DFT results

crystal  symmetry  case  theory  remark  net magnetic moment [μB per atom]
RuCoNi  P3m1  -  PBE  -  0.69
hexagonal MnFeNi2Ge2  P-6m2  2/2 SL  revPBE  -  0.95
MnS2  -  freestanding sheet, bilayer, parallel stacking, S over S  PBE+D3(BJ)  -  0.96
MnCdPI  P3m1  -  PBE  -  0.99
trigonal Ti4Ta2AlCrC4  P-3m1  2/2 SL  PBE  -  0.20
CoPtPdNi  Pmmm  -  PBE  -  0.89
cubic Sr2MnWO6  Fm-3m  -  RPBE  -  0.35
tetragonal Mn6Zn2CN  P4/mmm  -  SCAN  -  1.85
VTe2  -  freestanding sheet  rev-vdW-DF2  -  0.33
FeNiB2  Amm2  -  PW91  -  0.25
tetragonal NiVPt  P4/nmm  1/1 SL  LAK  -  0.39
tetragonal Ti4CoNiCu2  P4mm  1/1 SL  MS2  -  0.17
trigonal Mn2Cd2AsPI2  P3m1  2/2 SL  PBE  doubtful: differences from other cells or methods may come from unequal k-meshes, smearings or other settings  1.04
trigonal Pb4MnFeSe4Te2  P3m1  2/2 SL  WC  -  0.75
FePdNiPt  P4/mmm  2 + 2 superlattice  WC  -  1.13
tetragonal Sr2TiRuO6  P4/mmm  -  LDA  doubtful  0.00